Computed values

According to HSE06 with independent particles, ordered Cs$_{0.5}$K$_{0.5}$Se [Pmc2$_1$] (wavelength: 450) has an electronic dielectric constant ε$_∞$ (HSE06, IPA) of 4.28.
At the HSE06 with independent particles level, CaO$_{24}$RuS$_6$Sn$_2$ [R3] (wavelength: 589) shows an electronic dielectric constant ε$_∞$ (HSE06, IPA) of 2.51.